When BeAs2 (No. 15) (ε_biax = +0.8% in the (001) plane) is calculated with HSE06, the conduction-band effective mass is 0.22 mₑ. When C2HgN2 (No. 122) is calculated with HSE06+D3, the conduction-band effective mass is 1.34 mₑ. We ran HSE06 on Li9BiSb2 (No. 71) (ε_biax = +0.75% in the (001) plane) (remark: doubtful) and found that its conduction-band effective mass is 0.34 mₑ. When wolframite indium tantalate (No. 13) (ε_biax = +1% in the (001) plane) is calculated with r2SCAN, the conduction-band effective mass is 1.03 mₑ. When KTlO (No. 12) is calculated with WC, the conduction-band effective mass is 0.38 mₑ. We ran HSE06 on Mg2RuH6 (No. 225) (+2% axial strain in the [111] direction) and found that its conduction-band effective mass is 0.75 mₑ. We ran LMBJ on SnPtSSe3 (No. 8) and found that its conduction-band effective mass is 0.57 mₑ. When PtSnSe3 (C2/m) (+5.4% shear strain between [100] and [010]) is calculated with GLLB-SC, the conduction-band effective mass is 0.31 mₑ. When CF3I (No. 64) (pressurized to 1.5 GPa) is calculated with r2SCAN+D3(BJ), the conduction-band effective mass is 6.76 mₑ. We ran r2SCAN on H6InGaN2F6 (No. 8) (ε_biax = -1% in the (001) plane) and found that its conduction-band effective mass is 0.55 mₑ. When BSiSbN4 (R3) is calculated with PBEsol, the conduction-band effective mass is 0.68 mₑ. We ran vdW-DF2 on La3AuO6 (No. 10) and found that its conduction-band effective mass is 1.45 mₑ. When sulfur (S) (No. 154) (pressurized to 0.5 GPa) is calculated with r2SCAN+D3(BJ), the conduction-band effective mass is 0.59 mₑ. When carbon dioxide (CO2) (No. 15) (pressurized to 6 GPa) is calculated with LDA, the conduction-band effective mass is 0.81 mₑ. When PbZn7O8 (No. 156) (ε_biax = +3% in the (0001) plane) is calculated with r2SCAN, the conduction-band effective mass is 0.56 mₑ. We ran PBEsol on HgZnSSe (No. 186) (remark: doubtful: the gap is so narrow that the bands may be inverted) and found that its conduction-band effective mass is 0.03 mₑ. We ran PBEsol on Cd5OS4 (No. 119) and found that its conduction-band effective mass is 0.09 mₑ. When cubic hafnium(IV) nitride (-2.4% axial strain in the [111] direction) is calculated with PBEsol, the conduction-band effective mass is 0.36 mₑ. We ran r2SCAN on ordered GeTe0.5S1.5 (No. 5) (uniaxial ε_[010] = +1%, ε⊥ = 0) and found that its conduction-band effective mass is 0.82 mₑ. When C6H8As2 (No. 14) is calculated with TASK, the conduction-band effective mass is 0.44 mₑ. When MgAg2SnS4 (No. 111) is calculated with PBEsol, the conduction-band effective mass is 0.12 mₑ. We ran r2SCAN on Cu4ZnCdSi2S4Se4 (No. 1) and found that its conduction-band effective mass is 0.18 mₑ. We ran optB88-vdW on C5H4N2O2 (No. 11) (-3% axial strain in the [010] direction) (remark: doubtful: the result may have an error that comes from the set-up or the analysis) and found that its conduction-band effective mass is 3.48 mₑ. We ran HSE06+D3 on CdBi2S4 (R-3m) (-1.5% uniaxial strain along [1-100]) and found that its conduction-band effective mass is 0.24 mₑ.